Simulation summary

| Crystal | Space group | Case | Functional | Remark | Result |
|---|---|---|---|---|---|
| tetragonal MnMoWV | P42/mmc | -1% [001] uniaxial strain | MACE-MPA-0 (machine-learned potential) | - | energy relative to the unstrained cell 1.554 meV/atom; uniaxial stress, positive in tension -3.469 GPa |
| tetragonal CoRhCaP2 | I-4m2 | +1.5% (100) biaxial strain, out-of-plane dimension fixed | PET-OMat-S (machine-learned potential) | - | energy relative to the unstrained cell 5.116 meV/atom; mean in-plane stress, positive in tension 3.361 GPa |
| tetragonal In2SbAs | P-4m2 | -0.5% [110] uniaxial strain | r2SCAN meta-GGA | - | energy relative to the unstrained cell 0.072 meV/atom; uniaxial stress, positive in tension -0.176 GPa |
| kesterite ZnCu2GeTe4 | - | +0.5% [001] uniaxial strain | PET-OMAD-S (machine-learned potential) | - | energy relative to the unstrained cell 0.083 meV/atom; uniaxial stress, positive in tension 0.198 GPa |
| rhombohedral CoLaO3 | R-3c | (0001) in-plane biaxial strain of -0.5% | MS2 | - | energy relative to the unstrained cell 0.762 meV/atom; mean in-plane stress, positive in tension -1.815 GPa |
| monoclinic SnZr2SSe5 | Cm | (001) in-plane biaxial strain of -0.8% | rev-vdW-DF2 | - | energy relative to the unstrained cell 0.807 meV/atom; mean in-plane stress, positive in tension -0.607 GPa |
| AuCl3 | P21/c | +1% biaxial strain in the (001) plane | r²SCAN+D3(BJ) | - | energy relative to the unstrained cell 0.093 meV/atom; mean in-plane stress, positive in tension 0.163 GPa |
| monoclinic Ag2CoY8 | C2/m | -0.75% [001] uniaxial strain | MACE-MPA-0 (machine-learned potential) | - | energy relative to the unstrained cell 0.246 meV/atom; uniaxial stress, positive in tension -0.399 GPa |
| trigonal Pd2SmLiP2 | P-3m1 | +1.2% [1-100] uniaxial strain | CHGNet 0.3.0 (machine-learned potential) | - | energy relative to the unstrained cell 0.443 meV/atom; uniaxial stress, positive in tension 0.777 GPa |
| orthorhombic Sr3BaO8 | Fmmm | -1% [001] uniaxial strain | vdW-DF | - | energy relative to the unstrained cell 0.902 meV/atom; uniaxial stress, positive in tension -1.738 GPa |
| orthorhombic GaAl2PAs2 | Imm2 | strained +4.5% in shear between [100] and [001] | PET-OMat-S (machine-learned potential) | - | energy relative to the unstrained cell 7.819 meV/atom; shear stress 2.451 GPa |
| orthorhombic NbTi2Sb | Ama2 | (001) in-plane biaxial strain of -1.5% | PET-OMat-S (machine-learned potential) | - | energy relative to the unstrained cell 3.808 meV/atom; mean in-plane stress, positive in tension -2.321 GPa |
| triclinic TeSe3O | P1 | +4.5% [010] uniaxial strain | PET-OMAD-S (machine-learned potential) | - | energy relative to the unstrained cell 3.500 meV/atom; uniaxial stress, positive in tension 0.971 GPa |
| orthorhombic BiAu2Ba4P | Pmmm | strained +1.12% in shear between [001] and [010] | MACE-MPA-0 (machine-learned potential) | - | energy relative to the unstrained cell 0.135 meV/atom; shear stress 0.117 GPa |
| orthorhombic Au2V | Cmcm | +3.6% (010) biaxial strain, out-of-plane dimension fixed | r2SCAN meta-GGA | doubtful | energy relative to the unstrained cell 40.12 meV/atom; mean in-plane stress, positive in tension 9.440 GPa |
| triclinic C14H14N4O6 | P-1 | -2.4% [010] uniaxial strain | r²SCAN+D3(BJ) | - | energy relative to the unstrained cell 0.276 meV/atom; uniaxial stress, positive in tension -0.393 GPa |
| SnGeSeTe | Pm | +1.5% biaxial strain in the (001) plane | rev-vdW-DF2 | - | energy relative to the unstrained cell 2.522 meV/atom; mean in-plane stress, positive in tension 0.998 GPa |
| rhombohedral SnPb4Se3Te2 | R3m | (11-20) in-plane biaxial strain of -0.75% | DFT (PBEsol) | - | energy relative to the unstrained cell 1.043 meV/atom; mean in-plane stress, positive in tension -0.736 GPa |
| tetragonal Zn8Pt | I4/mmm | +2% (001) biaxial strain, out-of-plane dimension fixed | r2SCAN meta-GGA | doubtful | energy relative to the unstrained cell 7.625 meV/atom |
| Sc3HfCo4 | Pmmm | +1.5% biaxial strain in the (001) plane | MACE-MPA-0 (machine-learned potential) | - | energy relative to the unstrained cell 4.519 meV/atom; mean in-plane stress, positive in tension 3.072 GPa |
| alpha-quartz SiO2 | - | strained +1.2% in shear between [11-20] and [0001] | non-SCC DFTB (tight binding) | - | energy relative to the unstrained cell 0.261 meV/atom; shear stress 0.562 GPa |
| beta-MoGe2 | I4/mmm | +2.4% (100) biaxial strain, out-of-plane dimension fixed | PET-OMat-S (machine-learned potential) | - | energy relative to the unstrained cell 18.15 meV/atom; mean in-plane stress, positive in tension 7.436 GPa |
| trigonal FeRuSrO6 | P-31c | (0001) in-plane biaxial strain of -4.5% | CHGNet 0.3.0 (machine-learned potential) | - | energy relative to the unstrained cell 21.12 meV/atom; mean in-plane stress, positive in tension -5.827 GPa |
| tetragonal Cd5S4Se | I4/m | -2% [001] uniaxial strain | MACE-MPA-0 (machine-learned potential) | - | energy relative to the unstrained cell 2.366 meV/atom; uniaxial stress, positive in tension -1.792 GPa |
| Ni6SiGe | P4/mmm | +1% uniaxial strain along [100] | r2SCAN meta-GGA | - | energy relative to the unstrained cell 0.698 meV/atom; uniaxial stress, positive in tension 2.262 GPa |
| orthorhombic CuFeNb3 | Fmmm | -2.25% (001) biaxial strain, out-of-plane dimension fixed | PET-MAD-S 1.6 (machine-learned potential) | - | energy relative to the unstrained cell 18.33 meV/atom; mean in-plane stress, positive in tension -8.494 GPa |
| SnGeSi6 | I-4 | -1.2% biaxial strain in the (100) plane | GFN1-xTB (tight binding) | - | energy relative to the unstrained cell 2.582 meV/atom; mean in-plane stress, positive in tension -1.497 GPa |
| tetragonal Cu4Ti3 | I4/mmm | -0.8% [001] uniaxial strain | EAM (force field) | - | energy relative to the unstrained cell 0.053 meV/atom; uniaxial stress, positive in tension -0.326 GPa |
| orthorhombic H3GaNF3 | Aem2 | +2.25% (010) biaxial strain, out-of-plane dimension fixed | DFT (PBEsol) | - | energy relative to the unstrained cell 1.911 meV/atom; mean in-plane stress, positive in tension 2.280 GPa |
| trigonal SnGe4Si7 | P3m1 | +3% (0001) biaxial strain, out-of-plane dimension fixed | GFN1-xTB (tight binding) | - | energy relative to the unstrained cell 20.96 meV/atom; mean in-plane stress, positive in tension 4.319 GPa |
| tetragonal PtNi2Ti | P4/mmm | (001) in-plane biaxial strain of -3% | PET-MAD-S 1.6 (machine-learned potential) | - | energy relative to the unstrained cell 25.84 meV/atom; mean in-plane stress, positive in tension -11.36 GPa |
| trigonal Zn5Hg3S6Se2 | P3m1 | +1.6% (0001) biaxial strain, out-of-plane dimension fixed | optPBE-vdW | - | energy relative to the unstrained cell 3.929 meV/atom; mean in-plane stress, positive in tension 1.771 GPa |